First-principles data

We ran r2SCAN on Os on Al's site in alpha-Al2O3 (space group R-3c) (net spin 3 μB at charge +2 and 2 μB at charge +1) (remark: such energies were too low in their lab check) and found that its vertical emission energy if radiative (electron capture at charge +2) is 4.47 eV, its vertical photoionization energy (electron release from charge +1) is 6.46 eV, its vertical emission energy if radiative (hole capture at charge +1) is 0.69 eV and its vertical photoionization energy (hole release from charge +2) is 2.69 eV.

When the gas-phase ion-pair dissociation e⁻ + CoClBr → CoCl⁺ + Br⁻ + e⁻ is calculated with CCSD(T)//ωB97X-D3(BJ) (remark: not checked against measurements), the thermochemical threshold energy at 0 K is 9.12 eV.

We ran HSE06 on Al on Si's site next to a vacancy of Si in diamond cubic Si (space group Fd-3m) (net spin 1 μB at charge 0 and 2 μB at charge -1) (remark: the spin is unsure; such energies were too low in their lab check) and found that its vertical emission energy if radiative (electron capture at charge 0) is 0.65 eV, its vertical photoionization energy (electron release from charge -1) is 0.78 eV, its vertical emission energy if radiative (hole capture at charge -1) is 0.36 eV and its vertical photoionization energy (hole release from charge 0) is 0.49 eV.

When an O atom (bonded to 2 In, 1 Ga and 1 Zn; 2.92 Å from the defect) at an O vacancy holding one H (charge -1; as H on metal; the missing O was bonded to 2 In and 1 Zn; nearest metals In at 1.9 Å, Zn at 2.2 Å, In at 2.2 Å, Ga at 3.3 Å and Ga at 3.6 Å) in InGaZnO4 in the amorphous phase is calculated with r2SCAN (remark: such values missed their lab check; a learned potential made the glass; it may ionize in a larger cell; metals trap two of the electrons, and in HSE06 such forms are almost never as stable as charge +1; includes a lasting rearrangement of the glass; the sign means little, as η is near 1), the quadrupole coupling C_Q of ¹⁷O is -2.24 MHz and the field-gradient asymmetry η is 0.90.

When the reaction O-H* + HfCp(NMe2)3 → O-Hf(C5H5)(NMe2)2* + HNMe2 (HfCp(NMe2)3 = (cyclopentadienyl)tris(dimethylamido)hafnium) at a full inhibitor layer of trimethoxy(propyl)silane (bound by Si(nPr)(OMe)3 + H* → SiC5H13O2* + CH4O; 2.8 per nm²) on amorphous SiO2 surface with an OH density of 4.1 nm⁻² (1.45 nm² of surface per supercell) is calculated with HSE06-D3(BJ)//r²SCAN+rVV10 (remark: not checked against measurements; a spectator ligand has slipped on or left its metal; one patch of a glass that a learned potential made; the slab has a lower form), the reaction energy (from the separated reactants to the adsorbed products) is 2.44 eV.

When the reaction Hacac → acac* + H* (by O-H scission; Hacac = acetylacetone (enol)) on hydroxylated monoclinic ZrO2(-111), with 4.5 bridging OH per nm² (1.33 nm² cell, gas at 10 Pa) is calculated with transition-state theory on optB88-vdW//r²SCAN+rVV10 (remark: r2SCAN+rVV10 missed its lab check on sticking probabilities; a lower path may exist), the log10 of the rate constant of the reaction from the adsorbed state in s⁻¹ (250 °C) is 11.9.

We ran HSE06 ΔSCF on r²SCAN geometries on a tin substitutional on gallium complexed with a nitrogen substitutional on oxygen in beta-gallium sesquioxide (charge 0, on the O site with 4 Ga at 1.87 to 2.07 Å and the Ga site with 6 O at 1.94 to 2.07 Å, atom: Ga with 5 O at 1.93 to 2.24 Å and 1 N at 1.96 Å, 2.0 Å from the defect) (remark: such values missed their lab check, which had only other elements) and found that its core-level Ga 2p binding-energy shift (relative to the same site in the perfect crystal) is -0.31 eV and its core-level Ga 2p binding-energy shift (relative to the mean over Ga's sites in the perfect crystal) is -0.35 eV.

We ran LAK on r²SCAN geometries on a Zn atom (bonded to 4 O; 2.99 Å from the defect) at interstitial H (charge +1; as a hydroxyl; nearest metals Zn at 2.6 Å, Zn at 2.7 Å, Zn at 2.8 Å, Zn at 3.0 Å and Zn at 3.0 Å) in amorphous Ga-Zn oxide (Ga:Zn = 1:5) (remark: such values missed their lab check; a learned potential made the glass; includes a lasting rearrangement of the glass) and found that its quadrupole coupling C_Q of ⁶⁷Zn is -20.0 MHz.

We ran PBEsol on monoclinic HfO2, space group P21/c, doped with magnesium (6.25% of cation sites) and containing 3.12% compensating oxygen vacancies (in-plane cell vectors of the polar phase's (111) plane scaled by +2% biaxial strain, own orientation of lowest energy, one special quasi-random Hf30Mg2O62 cell) (remark: not checked against measurements) and found that its shortest edge of the pseudocubic cell is 4.941 Å, its middle edge of the pseudocubic cell is 5.113 Å and its longest edge of the pseudocubic cell is 5.274 Å.

When polar o-Hf0.5Zr0.5O2 with 12.5% of the cations replaced by Ti ((111) thin film under 0% epitaxial strain, equal biaxial, one Hf14Zr14Ti4O64 SQS supercell, single-domain, Cartesian 1 along the longest lattice vector of the polar cell, 3 along +P with fluorite as the zero of polarization) is calculated with LDA (remark: not checked against measurements), the elastic constant C44 is 86 GPa, the elastic constant C55 is 89 GPa and the elastic constant C66 is 132 GPa.

We ran r²SCAN+rVV10//rev-vdW-DF2 on AlH2Cl on the γ-TiAl(110) surface terminated by Al (remark: the same calculation in rev-vdW-DF2 missed its lab check on binding energies; a bond is so stretched that an adsorbate may be little more than its pieces; the slab's lower magnetic state isn't used) and found that its harmonic free energy of adsorption at 10 Pa (200 °C) is -1.07 eV, its harmonic free energy of adsorption at 10 Pa (300 °C) is -0.81 eV and its harmonic free energy of adsorption at 10 Pa (400 °C) is -0.56 eV.

We ran r2SCAN on W segregant at the Σ11 (113)[1-10] STGB in fcc Cu (most energetically favourable site, 1 impurity atom per 0.85 nm²) and found that its shortest W-Cu distance from the solute is 2.56 Å, its Bader charge of the W solute is 0.59 e, its Hirshfeld magnetic moment of the W solute is 0.00 μB and its Voronoi volume of the W solute is 12.7 Å³.

When single Sr atom on suspended single-layer 1H-MoS2 with one V_S in the top face is calculated with RPBE on r²SCAN+rVV10 geometries (remark: not checked against measurements; an electronic state is unsure; assumes that the spin changes freely), the barrier to pass through the sheet from where it lands (from above) is 9.12 eV and the barrier to pass through the sheet from where it lands (from below) is 7.84 eV.

When the gas-phase reaction GaBr3 + H2S → GaBr2(SH) + HBr is calculated with transition-state theory on PBE0-D3(BJ) (remark: not checked against measurements; the saddle lies below the separated products; the barrier from the reactants' complex may be much higher), the log10 of the rate per molecule in s⁻¹ under 100 Pa of the co-reactant (200 °C) is 1.5, the log10 of the rate per molecule in s⁻¹ under 100 Pa of the co-reactant (300 °C) is 1.7 and the log10 of the rate per molecule in s⁻¹ under 100 Pa of the co-reactant (400 °C) is 1.8.

When the oxidation of the Si–Si bond in the silicon cluster model SiH2(OH)-SiH3 by HO2⁻ in aqueous solution (3 additional explicit water molecules, 1 M etchant, stepwise oxidation) is calculated with LC-ωPBE-D3(BJ)/SMD//B3LYP-D4 (remark: this method missed its lab check; the change with temperature is unreliable), the log10 of the Eyring rate per bond in s⁻¹ (80 °C, 1 mol/L of etchant) is 5.1.

When the reaction Ru(EtCp)(dmpd)(g) + 2 CH3OH(g) → Ru(s) + 7 C2H4(g) + 2 CO(g) (dmpd: 2,4-dimethylpentadienyl) is calculated with r²SCAN+rVV10//rev-vdW-DF2 (remark: this method missed its lab check, putting depositions too far uphill), the electronic reaction energy is 6.11 eV, the reaction free energy with each gas at 1 bar (200 °C) is 0.79 eV, the reaction free energy with each gas at 1 bar (300 °C) is -0.20 eV and the reaction free energy with each gas at 1 bar (400 °C) is -1.17 eV.